Computed values

compound & symmetry & case & method & remark & surface formation energy [J m-2] \\
\hline
Ag4TaSb3O12 & No. 160 & (21-31) facet & r²SCAN & may be polar & 1.22 \\